Relaxed structures from a DFT study of one H2O molecule in borosilicate glass with four B to 15 Si (modelled as Si30B8O72)

They can include metastable forms, forms that only their symmetry keeps from distorting, and reference structures, such as a clean host or a free molecule. Many lattices were held, and may come from another functional. Learned potentials proposed many of the starting structures, and made any amorphous part.

A cell of the film with one added H2O (8 B, 2 H, 73 O and 30 Si atoms), relaxed in r2SCAN+rVV10:
113
Lattice="11.5515 0.1572 -0.0974 0.1577 11.8172 0.1142 -0.0971 0.1138 11.9483" pbc="T T T"
O 3.622 4.372 0.329
B 3.597 5.795 0.302
Si 1.048 6.835 0.283
Si 0.197 3.933 0.382
O 7.465 10.078 0.384
B 1.659 10.489 0.369
Si 8.785 10.999 0.384
O 0.322 10.688 0.531
O 6.799 4.725 0.715
O 8.262 0.664 0.831
O 2.478 6.433 0.888
H 5.66 5.927 1.03
O 4.993 9.55 1.001
O 4.79 6.315 1.306
H 4.843 7.29 1.291
O 2.382 9.822 1.32
O 9.823 10.33 1.434
O 0.159 7.533 1.464
B 11.145 10.649 1.569
O 0.27 3.944 2.001
Si 3.819 10.077 1.985
Si 6.867 4.132 2.241
O 3.991 11.668 2.234
Si 7.775 1.221 2.269
O 7.812 2.831 2.268
O 6.239 0.803 2.53
O 5.355 3.897 2.732
O 9.803 6.626 2.89
Si 11.299 7.26 2.883
O 0.168 10.673 2.884
O 7.557 5.279 3.116
Si 4.801 0.568 3.207
O 2.663 4.077 3.191
Si 1.087 4.411 3.326
O 8.768 0.614 3.38
O 3.986 9.3 3.402
O 0.817 6.007 3.526
O 4.068 1.898 3.71
Si 4.096 3.514 3.677
Si 8.904 5.716 3.875
O 11.255 8.516 3.89
Si 11.326 10.099 4.18
O 9.759 4.418 4.319
O 5.16 11.358 4.553
O 0.489 3.679 4.66
B 9.147 11.8 4.682
Si 4.502 9.899 4.837
O 9.934 10.683 4.76
B 10.819 4.095 5.133
O 4.359 4.06 5.159
O 8.44 6.525 5.191
O 0.934 10.228 5.335
O 5.662 8.974 5.469
O 8.416 0.486 5.701
O 3.232 10.07 5.817
B 2.064 10.797 5.808
O 1.859 0.264 6.173
O 6.294 5.35 6.297
O 10.651 4.034 6.485
Si 5.166 4.241 6.537
Si 7.63 6.209 6.562
Si 6.488 9.017 6.874
O 7.658 10.12 6.886
O 5.873 2.857 6.998
O 4.285 0.741 7.085
O 7.217 7.625 7.176
Si 8.198 11.595 7.227
Si 2.704 0.978 7.358
O 2.43 2.57 7.451
O 8.591 5.379 7.556
O 4.08 4.653 7.663
Si 10.133 4.938 7.728
O 6.849 0.591 7.82
Si 5.535 1.49 7.788
O 1.475 4.964 7.833
O 11.021 6.306 7.846
O 5.371 9.327 7.996
B 0.828 6.133 8.097
Si 2.697 3.989 8.193
O 9.442 11.624 8.255
O 1.511 7.245 8.472
O 2.268 0.283 8.747
O 10.286 4.096 9.095
O 1.016 9.805 9.109
O 5.302 7.028 9.244
O 5.083 1.772 9.308
Si 4.879 8.598 9.345
Si 1.738 8.414 9.549
Si 9.756 0.361 9.589
O 11.368 0.424 9.626
O 3.305 8.798 9.572
Si 1.361 11.271 9.729
O 2.797 3.836 9.786
O 9.207 1.85 9.881
B 4.905 6.105 10.172
Si 9.474 3.383 10.295
O 5.603 4.928 10.29
O 8.048 4.104 10.488
O 5.706 9.297 10.539
O 9.288 11.214 10.842
Si 5.056 1.531 10.901
O 3.866 6.454 10.975
O 1.114 7.972 10.985
Si 6.617 4.09 11.204
O 2.122 11.039 11.158
Si 2.824 3.379 11.335
O 5.515 11.819 11.418
O 3.614 1.971 11.473
O 6.158 2.565 11.505
O 10.284 3.534 11.691
O 1.301 3.117 11.79
O 0.204 5.573 11.753
Si 5.855 10.28 11.787

A cell of the film with one added H2O (8 B, 2 H, 73 O and 30 Si atoms), relaxed in r2SCAN+rVV10:
113
Lattice="11.5515 0.1572 -0.0974 0.1577 11.8172 0.1142 -0.0971 0.1138 11.9483" pbc="T T T"
O 3.439 4.368 0.217
B 3.482 5.731 0.233
Si 1.051 6.83 0.338
Si 0.164 3.89 0.375
O 7.488 10.187 0.395
B 1.681 10.491 0.386
Si 8.811 11.106 0.393
O 0.35 10.727 0.557
O 6.924 4.698 0.675
O 8.31 0.768 0.859
O 2.528 6.455 0.906
O 5.002 9.633 0.943
O 2.394 9.803 1.324
O 9.835 10.392 1.432
O 0.172 7.534 1.505
B 11.163 10.676 1.587
O 0.257 3.857 1.988
Si 3.847 10.074 1.966
Si 6.824 4.21 2.211
O 3.959 11.674 2.24
Si 7.755 1.252 2.31
O 7.696 2.86 2.396
O 6.236 0.748 2.495
H 7.677 9.354 2.477
O 5.261 4.072 2.614
O 9.762 6.66 2.88
Si 11.273 7.253 2.912
O 0.181 10.644 2.909
O 7.507 5.333 3.131
Si 4.801 0.568 3.188
O 2.62 4.065 3.184
Si 1.039 4.357 3.323
O 7.31 9.695 3.305
O 8.769 0.646 3.407
O 4.025 9.3 3.382
O 0.756 5.951 3.519
O 4.134 1.954 3.636
Si 4.094 3.562 3.618
Si 8.86 5.758 3.875
O 11.253 8.496 3.929
H 7.216 8.932 3.89
Si 11.312 10.087 4.207
O 9.725 4.473 4.337
O 0.429 3.621 4.644
O 5.088 11.411 4.585
B 9.093 11.762 4.678
Si 4.503 9.914 4.816
O 9.919 10.672 4.767
O 4.38 4.1 5.101
B 10.78 4.096 5.133
O 8.412 6.602 5.181
O 0.904 10.216 5.38
O 5.656 8.999 5.489
O 8.319 0.401 5.697
O 3.214 10.014 5.789
B 2.063 10.76 5.809
O 1.894 0.231 6.169
O 6.337 5.321 6.27
O 10.638 4.039 6.488
Si 5.195 4.222 6.48
Si 7.629 6.231 6.558
O 5.891 2.822 6.897
Si 6.408 8.996 6.932
O 7.572 10.096 7.029
O 4.324 0.705 7.107
O 7.149 7.605 7.209
Si 2.74 0.947 7.346
Si 8.168 11.567 7.261
O 2.454 2.54 7.404
O 8.628 5.444 7.546
O 4.122 4.611 7.626
O 1.525 4.981 7.661
Si 10.162 4.984 7.715
Si 5.562 1.507 7.773
O 11.084 6.332 7.807
O 6.882 0.624 7.887
B 0.892 6.128 8.04
O 5.232 9.21 8.013
Si 2.708 3.982 8.098
O 9.457 11.59 8.237
O 1.597 7.182 8.532
O 2.311 0.27 8.748
O 10.321 4.179 9.103
O 1.111 9.761 9.103
O 5.098 1.885 9.271
O 5.362 7.001 9.428
Si 4.905 8.565 9.45
Si 9.795 0.36 9.549
O 11.405 0.366 9.582
Si 1.771 8.367 9.604
O 2.694 3.876 9.705
Si 1.411 11.241 9.724
O 9.307 1.875 9.783
O 3.341 8.674 9.786
Si 9.482 3.401 10.245
O 5.579 4.837 10.315
O 8.015 4.036 10.379
B 5.094 6.102 10.406
O 5.812 9.364 10.504
O 9.308 11.291 10.85
Si 5.047 1.561 10.851
O 1.089 7.934 11.016
Si 2.715 3.327 11.219
Si 6.651 4.04 11.217
O 2.143 11.028 11.165
O 5.509 11.849 11.324
O 3.574 1.976 11.376
O 6.141 2.537 11.543
O 4.318 6.533 11.465
O 1.207 3.037 11.7
O 10.218 3.577 11.681
O 0.258 5.545 11.812
Si 5.884 10.34 11.768

A cell of the film with one added H2O (8 B, 2 H, 73 O and 30 Si atoms), relaxed in r2SCAN+rVV10:
113
Lattice="11.5515 0.1572 -0.0974 0.1577 11.8172 0.1142 -0.0971 0.1138 11.9483" pbc="T T T"
O 3.479 4.342 0.209
B 3.511 5.706 0.213
Si 1.077 6.806 0.332
Si 0.185 3.865 0.366
O 7.517 10.175 0.359
B 1.688 10.468 0.36
Si 8.847 11.074 0.392
O 6.935 4.704 0.648
O 0.374 10.744 0.568
O 8.336 0.751 0.826
O 2.557 6.427 0.887
O 5.035 9.653 0.932
O 2.41 9.749 1.27
O 0.208 7.515 1.501
O 9.864 10.389 1.452
B 11.196 10.655 1.606
Si 3.844 10.053 1.927
O 0.27 3.814 1.98
Si 6.82 4.217 2.183
O 3.913 11.657 2.224
Si 7.731 1.23 2.256
O 6.23 0.647 2.407
O 7.632 2.831 2.356
O 5.255 4.113 2.588
O 9.806 6.627 2.867
Si 11.313 7.223 2.908
O 0.228 10.568 2.921
Si 4.799 0.537 3.137
O 7.535 5.312 3.108
O 2.63 4.01 3.171
Si 1.054 4.316 3.313
O 4.042 9.267 3.332
O 8.705 0.652 3.395
O 0.794 5.912 3.498
O 4.209 1.947 3.602
Si 4.117 3.555 3.598
Si 8.892 5.726 3.85
O 11.321 8.445 3.947
Si 11.301 10.035 4.228
O 9.744 4.415 4.279
O 5.11 11.367 4.525
O 0.447 3.592 4.644
O 9.856 10.621 4.629
B 9.114 11.763 4.648
Si 4.488 9.882 4.774
O 4.397 4.091 5.083
B 10.781 4.057 5.103
O 8.479 6.54 5.181
O 5.639 8.979 5.45
O 0.845 10.311 5.408
O 8.45 0.418 5.712
O 3.172 9.992 5.706
B 2.054 10.787 5.764
O 1.97 0.26 6.117
O 6.342 5.344 6.255
O 10.608 4.014 6.457
Si 5.21 4.236 6.462
Si 7.65 6.235 6.54
O 5.911 2.841 6.883
O 10.485 8.944 6.865
Si 6.413 9.001 6.877
O 7.515 10.157 6.964
O 4.395 0.683 7.099
O 7.193 7.631 7.159
H 10.573 8.041 7.209
Si 8.217 11.566 7.247
Si 2.807 0.923 7.325
O 2.518 2.513 7.417
H 10.976 9.495 7.491
O 4.132 4.627 7.604
O 8.623 5.445 7.562
O 1.526 4.931 7.657
Si 10.146 4.944 7.696
Si 5.62 1.518 7.758
O 11.089 6.289 7.78
O 6.97 0.681 7.869
B 0.903 6.08 8.027
O 5.242 9.188 7.976
Si 2.74 3.966 8.094
O 9.485 11.528 8.252
O 1.59 7.146 8.514
O 2.354 0.203 8.7
O 10.329 4.142 9.08
O 1.107 9.722 9.077
O 5.141 1.891 9.253
O 5.386 6.986 9.398
Si 4.924 8.548 9.415
Si 9.829 0.325 9.55
O 11.442 0.351 9.538
Si 1.787 8.331 9.586
O 2.726 3.88 9.7
O 3.353 8.646 9.744
Si 1.437 11.21 9.687
O 9.333 1.837 9.779
Si 9.501 3.366 10.233
O 5.606 4.822 10.281
O 8.034 3.999 10.368
B 5.116 6.085 10.373
O 5.812 9.349 10.481
Si 5.073 1.55 10.829
O 9.378 11.252 10.86
O 1.109 7.903 11
O 2.149 10.99 11.131
Si 2.743 3.311 11.208
Si 6.667 4.028 11.199
O 3.591 1.95 11.343
O 5.538 11.838 11.286
O 4.333 6.511 11.429
O 6.148 2.532 11.544
O 1.235 3.022 11.687
O 10.243 3.552 11.664
Si 5.916 10.331 11.74
O 0.278 5.522 11.811

A cell of the film with one added H2O (8 B, 2 H, 73 O and 30 Si atoms), relaxed in r2SCAN+rVV10:
113
Lattice="11.5515 0.1572 -0.0974 0.1577 11.8172 0.1142 -0.0971 0.1138 11.9483" pbc="T T T"
O 3.422 4.395 0.171
B 3.471 5.754 0.227
Si 0.131 3.96 0.393
Si 1.056 6.863 0.366
O 7.463 10.249 0.415
B 1.648 10.503 0.4
Si 8.784 11.159 0.439
O 0.334 10.794 0.617
O 6.889 4.699 0.677
O 8.269 0.825 0.897
O 2.526 6.461 0.937
O 4.996 9.706 1.01
O 2.362 9.799 1.33
O 9.816 10.477 1.497
O 0.177 7.519 1.571
B 11.148 10.735 1.643
O 0.199 3.979 2.016
Si 3.794 10.104 1.992
Si 6.744 4.247 2.217
Si 7.672 1.272 2.337
O 3.855 11.707 2.285
O 6.177 0.68 2.501
O 7.554 2.868 2.455
O 5.172 4.156 2.602
O 9.733 6.618 2.899
Si 11.215 7.251 2.949
O 0.175 10.656 2.975
O 7.45 5.351 3.14
Si 4.731 0.591 3.204
O 2.558 4.09 3.233
O 8.676 0.666 3.446
Si 0.981 4.377 3.377
O 3.975 9.325 3.408
O 4.128 2.005 3.646
Si 4.051 3.615 3.641
O 0.711 5.987 3.673
Si 8.808 5.731 3.895
O 11.167 8.501 3.968
Si 11.247 10.095 4.248
O 9.656 4.42 4.328
O 5.028 11.429 4.6
O 0.363 3.613 4.671
B 9.057 11.825 4.729
Si 4.45 9.93 4.848
O 9.86 10.71 4.785
O 4.356 4.151 5.117
B 10.697 4.065 5.156
O 8.405 6.56 5.218
H 1.144 6.588 5.406
O 5.623 9.043 5.501
O 0.835 10.11 5.474
O 8.326 0.471 5.76
O 3.152 10.002 5.815
B 1.994 10.733 5.853
O 1.806 0.209 6.176
O 1.373 7.043 6.246
H 1.098 7.974 6.164
O 6.321 5.311 6.334
O 10.543 4.018 6.503
Si 5.166 4.22 6.51
Si 7.613 6.23 6.6
O 5.848 2.793 6.866
Si 6.403 9.022 6.928
O 7.585 10.113 6.992
O 4.255 0.7 7.082
O 7.123 7.624 7.2
Si 2.674 0.944 7.343
Si 8.137 11.589 7.298
O 2.383 2.53 7.392
O 1.512 4.989 7.525
O 8.611 5.48 7.61
O 11.074 6.384 7.627
O 4.097 4.562 7.669
Si 10.169 5.051 7.713
B 0.944 6.269 7.698
Si 5.495 1.496 7.758
O 6.805 0.598 7.9
O 5.257 9.267 8.039
Si 2.627 3.994 8.07
O 9.406 11.617 8.293
O 1.559 7.119 8.643
O 2.276 0.244 8.741
O 10.335 4.275 9.127
O 1.075 9.738 9.099
O 5.026 1.888 9.25
O 5.35 7.042 9.43
Si 4.888 8.605 9.462
Si 9.78 0.408 9.584
O 11.387 0.363 9.587
Si 1.75 8.347 9.625
O 2.567 3.872 9.681
Si 1.378 11.216 9.721
O 9.34 1.94 9.783
O 3.32 8.705 9.774
Si 9.482 3.475 10.242
O 5.558 4.875 10.309
O 7.993 4.062 10.377
B 5.076 6.14 10.403
O 5.769 9.386 10.554
Si 4.99 1.586 10.835
O 9.302 11.366 10.907
O 1.101 8.016 11.091
Si 2.655 3.355 11.2
Si 6.623 4.061 11.204
O 2.099 11.011 11.168
O 5.455 11.88 11.333
O 3.518 2.005 11.359
O 6.097 2.56 11.51
O 4.302 6.57 11.467
O 10.185 3.652 11.699
O 1.172 3.077 11.769
O 0.248 5.601 11.812
Si 5.858 10.384 11.798

A cell of the film with one added H2O (8 B, 2 H, 73 O and 30 Si atoms), relaxed in r2SCAN+rVV10:
113
Lattice="11.9836 0.0909 0.2505 0.0905 11.5842 0.0179 0.25 0.0179 11.8101" pbc="T T T"
Si 3.299 8.256 0.132
Si 0.656 1.595 0.215
O 10.282 5.91 0.244
Si 0.99 10.182 0.193
Si 10.09 10.135 0.314
O 11.038 1.868 0.364
O 8.888 2.754 0.547
O 6.636 7.981 0.49
O 1.043 0.112 0.724
O 2.247 9.348 0.708
O 11.529 9.689 0.936
B 10.06 2.389 1.157
O 1.29 2.697 1.186
Si 8.043 8.166 1.189
O 3.624 7.233 1.347
O 9.33 11.133 1.36
B 9.819 6.107 1.504
O 8.654 6.78 1.753
O 10.283 2.566 2.483
O 3.533 2.904 2.506
O 10.534 5.566 2.513
O 7.925 9.182 2.45
Si 1.915 2.975 2.634
Si 8.729 10.545 2.772
Si 3.684 7.394 2.952
O 5.883 3.92 3.077
O 1.479 4.476 3.068
O 5.47 1.322 3.406
O 3.396 8.93 3.351
Si 4.812 2.775 3.473
O 5.141 6.961 3.52
O 7.748 11.581 3.496
O 2.519 6.521 3.637
O 1.4 1.896 3.716
O 8.077 3.308 3.699
B 7.079 4.229 3.681
O 9.962 10.206 3.732
Si 9.658 3.036 3.897
B 10.685 5.525 3.865
B 2.126 5.272 3.976
O 0.333 11.129 3.985
O 5.419 10.403 4.128
Si 6.228 0.158 4.197
O 2.968 11.367 4.247
O 7.206 5.44 4.301
Si 3.866 10.033 4.407
Si 1.446 0.487 4.485
O 10.406 4.347 4.504
O 11.168 6.606 4.543
Si 5.952 6.371 4.787
O 9.922 1.798 4.881
Si 11.031 10.494 4.889
O 4.363 3.013 5.01
O 2.427 4.773 5.216
O 11.492 9.073 5.5
O 4.94 5.503 5.703
O 6.566 7.549 5.694
Si 10.8 7.627 5.734
O 9.193 7.801 5.749
O 6.449 0.474 5.788
Si 3.853 4.313 5.826
O 3.723 9.438 5.911
B 9.826 1.101 6.044
O 1.218 0.714 6.064
O 10.358 11.39 6.082
Si 7.818 8.183 6.484
O 7.63 9.79 6.483
Si 6.752 11.02 7.044
O 11.353 7.065 7.135
O 9.305 1.692 7.156
O 3.677 3.853 7.334
Si 3.889 9.847 7.468
Si 1.481 0.429 7.621
O 5.367 10.495 7.697
O 2.773 10.95 7.844
O 7.888 7.694 8.016
O 7.451 0.176 8.239
O 1.89 1.859 8.245
O 7.137 2.8 8.215
Si 8.233 1.603 8.349
O 1.51 7.252 8.405
O 3.762 8.552 8.406
Si 11.895 7.457 8.599
O 12.195 11.512 8.562
O 6.883 5.374 8.688
Si 3.685 4.341 8.862
O 3.716 5.942 8.875
O 11.469 8.983 8.955
Si 2.956 7.339 9.11
Si 6.585 3.901 9.281
Si 7.407 6.792 9.266
B 1.905 2.446 9.473
O 2.413 3.705 9.636
O 5.013 3.739 9.562
O 11.264 6.4 9.63
Si 11.857 10.384 9.663
O 8.947 1.766 9.802
H 6.539 10.372 9.947
O 6.243 7.562 10.053
O 9.915 4.191 10.217
O 8.689 6.544 10.228
H 7.927 9.776 10.378
O 1.184 10.14 10.37
O 1.437 1.738 10.523
Si 10.086 5.781 10.516
O 10.606 10.787 10.647
O 7.373 3.667 10.681
O 2.817 7.526 10.706
O 7.006 9.904 10.662
Si 8.882 3.068 10.785
B 6.159 8.414 11.175
O 4.896 8.978 11.423
O 9.374 8.858 11.951

A cell of the film with one added H2O (8 B, 2 H, 73 O and 30 Si atoms), relaxed in r2SCAN+rVV10:
113
Lattice="11.9836 0.0909 0.2505 0.0905 11.5842 0.0179 0.25 0.0179 11.8101" pbc="T T T"
Si 0.706 1.611 0.224
O 10.319 5.965 0.229
Si 3.191 8.2 0.167
Si 0.957 10.206 0.216
O 11.083 1.945 0.305
Si 10.06 10.13 0.275
O 8.915 2.774 0.536
O 6.641 7.909 0.549
O 2.206 9.348 0.726
O 0.985 0.118 0.793
O 11.495 9.679 0.915
B 10.104 2.415 1.128
O 1.273 2.706 1.249
Si 8.076 8.152 1.203
O 9.303 11.135 1.319
O 3.459 7.142 1.369
B 9.872 6.125 1.502
O 8.696 6.773 1.771
O 7.935 9.183 2.443
O 10.321 2.563 2.459
O 3.542 2.954 2.518
O 10.609 5.579 2.487
Si 1.927 2.99 2.676
Si 8.724 10.566 2.747
O 5.91 3.916 3.034
Si 3.622 7.36 2.968
O 1.478 4.483 3.135
O 3.394 8.921 3.298
O 5.447 1.321 3.39
Si 4.831 2.793 3.465
O 5.103 6.926 3.475
O 7.727 11.591 3.458
O 8.114 3.352 3.642
B 7.097 4.25 3.639
O 9.962 10.259 3.71
O 1.466 1.897 3.767
B 10.725 5.541 3.847
O 2.487 6.532 3.752
Si 9.684 3.054 3.864
O 0.328 11.17 3.997
B 2.121 5.262 4.06
O 5.417 10.391 4.093
Si 6.211 0.156 4.177
O 7.2 5.458 4.271
O 2.966 11.313 4.309
Si 3.878 9.984 4.394
Si 1.465 0.484 4.524
O 10.438 4.361 4.476
O 11.166 6.633 4.53
Si 5.941 6.385 4.753
O 9.91 1.825 4.866
Si 11.02 10.537 4.881
O 4.429 3.04 5.011
O 2.448 4.738 5.281
O 11.478 9.108 5.481
O 6.562 7.592 5.616
O 4.951 5.536 5.705
Si 10.789 7.662 5.712
O 9.184 7.839 5.713
O 6.446 0.468 5.761
Si 3.901 4.312 5.858
O 3.781 9.298 5.861
B 9.806 1.137 6.032
O 1.227 0.718 6.097
O 10.335 11.424 6.078
Si 7.801 8.201 6.448
O 7.613 9.8 6.524
O 9.287 1.743 7.142
O 11.338 7.103 7.117
Si 6.719 11.039 7.051
O 3.784 3.841 7.362
Si 3.9 9.739 7.419
Si 1.559 0.372 7.634
O 5.306 10.518 7.628
O 2.66 10.707 7.755
O 7.871 7.626 7.951
O 7.412 0.242 8.213
O 7.118 2.866 8.238
Si 8.198 1.65 8.328
O 2.159 1.674 8.323
O 1.536 7.223 8.348
O 3.84 8.455 8.387
Si 11.926 7.486 8.564
O 12.206 11.607 8.612
O 6.776 5.415 8.782
Si 3.642 4.285 8.901
O 11.55 9.022 8.926
O 3.725 5.894 8.951
H 11.578 2.032 9.09
Si 2.964 7.295 9.097
O 12.073 2.87 9.157
Si 6.523 3.915 9.334
Si 7.415 6.818 9.254
B 1.701 2.459 9.405
O 2.279 3.743 9.536
O 11.274 6.437 9.604
H 11.497 3.491 9.656
O 4.965 3.699 9.652
Si 11.882 10.42 9.666
O 8.975 1.835 9.761
O 6.33 7.702 10.061
O 9.954 4.225 10.232
O 8.691 6.545 10.213
O 1.191 10.186 10.394
Si 10.106 5.839 10.511
O 1.597 1.719 10.594
O 10.606 10.795 10.624
O 7.381 3.708 10.704
O 2.749 7.543 10.684
Si 8.878 3.1 10.787
B 6.05 8.155 11.313
O 4.876 8.822 11.534
O 9.358 8.84 11.937

A cell of the film with one added H2O (8 B, 2 H, 73 O and 30 Si atoms), relaxed in r2SCAN+rVV10:
113
Lattice="11.9836 0.0909 0.2505 0.0905 11.5842 0.0179 0.25 0.0179 11.8101" pbc="T T T"
Si 0.65 1.615 0.236
H 5.813 4.835 0.175
Si 3.189 8.16 0.153
Si 1.001 10.22 0.185
Si 10.09 10.116 0.281
O 11.025 1.834 0.415
O 6.688 7.959 0.528
O 8.893 2.778 0.573
O 1.096 0.142 0.729
O 2.25 9.359 0.687
H 4.672 5.682 0.792
O 11.541 9.743 0.935
B 10.051 2.382 1.194
O 1.266 2.73 1.206
Si 8.128 8.101 1.185
O 9.279 11.097 1.307
O 3.403 7.158 1.424
B 9.894 6.052 1.466
O 8.696 6.68 1.703
O 10.263 2.558 2.52
O 3.526 2.925 2.509
O 10.613 5.536 2.483
O 8.001 9.096 2.462
Si 1.909 3.011 2.644
Si 8.723 10.518 2.739
O 5.878 3.918 3.008
Si 3.551 7.419 3.022
O 1.491 4.525 3.064
O 3.317 8.976 3.346
O 5.453 1.322 3.406
O 7.694 11.526 3.43
Si 4.813 2.782 3.465
O 5.036 6.979 3.519
B 7.051 4.258 3.65
O 1.403 1.946 3.742
O 8.06 3.353 3.707
O 9.974 10.275 3.7
B 10.712 5.526 3.842
O 2.416 6.583 3.793
Si 9.634 3.054 3.923
B 2.081 5.29 4.035
O 0.34 11.18 3.982
O 5.376 10.393 4.132
Si 6.206 0.138 4.183
O 7.137 5.477 4.258
O 2.963 11.407 4.297
Si 3.823 10.045 4.429
Si 1.44 0.536 4.51
O 10.395 4.37 4.504
O 11.181 6.62 4.505
Si 5.9 6.413 4.773
O 9.867 1.828 4.922
Si 11.039 10.528 4.865
O 4.409 3.056 5.007
O 2.404 4.727 5.237
O 11.505 9.094 5.443
O 6.556 7.59 5.65
O 9.193 7.847 5.648
O 4.901 5.554 5.712
Si 10.799 7.656 5.681
O 6.47 0.458 5.76
Si 3.852 4.328 5.839
O 3.671 9.399 5.91
O 1.198 0.771 6.083
B 9.837 1.11 6.077
O 10.371 11.4 6.075
Si 7.834 8.193 6.437
O 7.639 9.792 6.523
O 11.33 7.097 7.093
Si 6.745 11.029 7.052
O 9.379 1.681 7.223
O 3.677 3.873 7.343
Si 3.871 9.837 7.465
Si 1.478 0.444 7.631
O 5.334 10.504 7.629
O 2.747 10.938 7.823
O 7.983 7.602 7.925
O 7.421 0.237 8.215
O 7.24 2.882 8.218
O 1.923 1.853 8.275
O 1.539 7.183 8.32
Si 8.255 1.614 8.37
O 3.746 8.557 8.436
Si 11.923 7.438 8.549
O 12.187 11.525 8.558
O 6.85 5.431 8.768
Si 3.721 4.337 8.881
O 3.767 5.942 8.918
O 11.548 8.964 8.95
Si 2.946 7.314 9.098
Si 7.503 6.83 9.246
Si 6.613 3.926 9.294
B 1.915 2.461 9.493
O 5.047 3.672 9.517
O 11.306 6.358 9.569
O 2.446 3.711 9.658
Si 11.874 10.383 9.651
O 8.931 1.748 9.847
O 6.441 7.771 10.008
O 9.94 4.162 10.213
O 8.756 6.527 10.222
O 1.203 10.183 10.365
O 1.391 1.787 10.536
Si 10.15 5.752 10.489
O 10.613 10.762 10.62
O 7.387 3.689 10.712
O 2.706 7.494 10.695
Si 8.893 3.062 10.804
B 6.093 8.104 11.281
O 4.882 8.709 11.494
O 5.42 5.549 11.786
O 10.627 5.9 12.02
O 9.455 8.782 11.963

A cell of the film with one added H2O (8 B, 2 H, 73 O and 30 Si atoms), relaxed in r2SCAN+rVV10:
113
Lattice="11.9836 0.0909 0.2505 0.0905 11.5842 0.0179 0.25 0.0179 11.8101" pbc="T T T"
Si 1.027 10.289 0.14
Si 0.641 1.693 0.227
Si 3.252 8.253 0.162
Si 10.068 10.268 0.229
O 10.488 5.995 0.274
O 11.024 1.921 0.473
O 6.707 7.975 0.55
O 1.093 0.204 0.688
O 8.869 2.782 0.67
O 2.243 9.408 0.689
O 11.534 9.814 0.876
O 1.33 2.781 1.176
Si 8.156 8.218 1.189
B 10.028 2.39 1.284
O 9.329 11.249 1.3
O 3.531 7.239 1.396
B 10.153 6.347 1.593
H 11.388 8.345 1.582
O 8.846 6.902 1.752
O 11.308 7.45 1.997
O 7.96 9.286 2.403
O 3.582 2.937 2.5
O 10.228 2.445 2.622
Si 1.967 3.035 2.624
O 10.393 5.334 2.569
Si 8.759 10.648 2.727
Si 3.652 7.456 2.998
H 11.454 7.47 2.966
O 5.911 3.974 3.102
O 1.552 4.541 3.071
O 3.417 9.017 3.325
O 7.691 0.063 3.481
O 5.502 1.37 3.461
Si 4.845 2.823 3.494
O 5.109 7.019 3.563
O 10.033 10.315 3.641
O 1.436 1.945 3.688
B 7.097 4.287 3.729
O 2.468 6.629 3.715
O 8.065 3.343 3.832
B 10.643 5.398 3.888
Si 9.63 2.99 4.021
B 2.137 5.343 4.013
O 0.401 11.167 3.994
Si 6.275 0.205 4.239
O 5.461 10.448 4.161
O 7.216 5.521 4.309
O 3.022 11.432 4.283
Si 3.904 10.083 4.419
Si 1.495 0.554 4.488
O 11.126 6.564 4.491
O 10.447 4.265 4.633
Si 5.964 6.44 4.815
Si 11.084 10.511 4.838
O 9.83 1.757 5.022
O 4.365 3.077 5.019
O 2.442 4.842 5.248
O 11.535 9.029 5.314
O 4.964 5.56 5.733
O 6.588 7.61 5.732
Si 10.807 7.628 5.684
O 9.213 7.863 5.715
O 6.526 0.5 5.824
Si 3.87 4.374 5.846
O 3.732 9.426 5.894
O 1.26 0.826 6.056
O 10.43 11.317 6.097
B 9.869 1.023 6.159
Si 7.862 8.225 6.514
O 7.679 9.827 6.581
O 11.393 7.12 7.088
Si 6.781 11.062 7.111
O 9.457 1.556 7.341
O 3.689 3.918 7.352
Si 3.907 9.856 7.45
Si 1.527 0.477 7.602
O 5.363 10.524 7.655
O 2.779 10.956 7.795
O 8.024 7.667 8.016
O 7.425 0.251 8.309
O 1.977 1.869 8.276
O 7.304 2.887 8.257
O 1.541 7.216 8.379
O 3.767 8.571 8.41
Si 8.302 1.608 8.46
O 12.229 11.548 8.503
Si 11.924 7.457 8.575
O 6.938 5.446 8.784
Si 3.754 4.366 8.888
O 3.782 5.971 8.954
O 11.541 8.995 8.955
Si 2.969 7.352 9.112
Si 6.676 3.946 9.325
Si 7.554 6.842 9.313
B 1.925 2.492 9.486
O 5.095 3.747 9.537
O 11.275 6.382 9.569
Si 11.898 10.429 9.609
O 2.493 3.721 9.674
O 8.964 1.783 9.937
O 6.409 7.713 10.063
O 9.969 4.205 10.344
O 8.779 6.567 10.324
O 1.227 10.219 10.329
O 1.316 1.85 10.504
Si 10.19 5.8 10.608
O 10.657 10.885 10.578
O 2.783 7.57 10.707
O 7.408 3.717 10.754
Si 8.909 3.102 10.9
B 6.122 8.189 11.307
O 4.934 8.854 11.501
O 9.405 8.962 11.91
